hybrid DFT (HSE06) gives BaTm2S4 [Pnma] a formation energy of -2.38 eV/atom.
r2SCAN+rVV10 predicts that BaSr2BN3 [P4mm] has a formation energy of -1.12 eV/atom.